Simulation summary

interstitial O near SiO$_{2}$ on the (0001)/(000-1) faces of 4H-SiC, model 3, 0.7 Å into the amorphous SiO2 from interface 1, the Si face, (0001), of 4H-SiC against SiO2, bonded to 1 C + 1 Si at charge +2, bonded to 2 Si at charge -2
functional: TASK
remark: one site in one model; the same calculation in HSE06 missed its lab check
thermodynamic transition level ε(+2/0) relative to the 4H-SiC valence band maximum: 0.04 eV